First-principles data

[PBEsol] SrMgZrPt2 in I-4m2, constrained to the SrMgTiPt2 lattice: ρλ along the c-axis = 17.67 10⁻¹⁶ Ω m²